monoclinic W2N3 (Cm), dilute-limit S incorporation by r2SCAN meta-GGA => E_sol(S_N) 0.32 eV, heat of solution of sulfur on the nitrogen sublattice at the solubility limit 1.64 eV, S_N defect relaxation volume ΔV_rel 6.2 Å³
Zr2TiN3 (Immm), dilute S solute by r2SCAN meta-GGA => E_sol(S_N) -0.54 eV, heat of solution of sulfur on the nitrogen sublattice at the solubility limit 2.19 eV, S_N defect relaxation volume ΔV_rel 11.3 Å³
triclinic Zr7N8 (P-1), dilute-limit S incorporation by r2SCAN meta-GGA => E_sol(S_N) 0.01 eV, heat of solution of sulfur on the nitrogen sublattice at the solubility limit 2.12 eV, S_N defect relaxation volume ΔV_rel 9.1 Å³
Hf2AlN MAX phase, dilute-limit S incorporation by r2SCAN meta-GGA => E_sol(S_N) -1.18 eV, heat of solution of sulfur on the nitrogen sublattice at the solubility limit 1.76 eV, S_N defect relaxation volume ΔV_rel 10.6 Å³